First-principles data

elementary step NH<sub>3</sub>* + F* → NH<sub>2</sub>* + HF* on Rh(111) by harmonic transition-state theory on RPBE//rev-vdW-DF2 → log₁₀(k_−1/s⁻¹), reverse step, per site with θ = 1 for each reacting adsorbate, T = 300 °C 7.3
the reaction NbF* → Nb* + F* on Si-terminated NbSi2(10-12) by harmonic transition-state theory on RPBE//rev-vdW-DF2 (remark: the surface itself rearranges; the saddle has no imaginary mode on a rigid slab; an earlier saddle may be higher) → log₁₀(k_−1/s⁻¹), reverse step, per site with θ = 1 for each reacting adsorbate, T = 300 °C 13.1
reaction AlH2(Me-amd)* → AlH(Me-amd)* + H* on Al/Rh-terminated RhAl(110), Me-amd: N,N'-dimethylacetamidinate by harmonic transition-state theory on rev-vdW-DF2 (remark: this method missed its lab check on barriers) → log₁₀(k_−1/s⁻¹), reverse step, per site with θ = 1 for each reacting adsorbate, T = 300 °C 12.5, log10 of the reactive sticking probability at 300 °C 0.0
dissociation step *CCCC → *CCC + *C on the Si-terminated (10-12) facet of TaSi<sub>2</sub> by harmonic transition-state theory on RPBE//rev-vdW-DF2 (remark: the surface itself rearranges; a lower minimum than the products' lies just after the saddle) → log₁₀(k_−1/s⁻¹), reverse step, per site with θ = 1 for each reacting adsorbate, T = 300 °C 3.0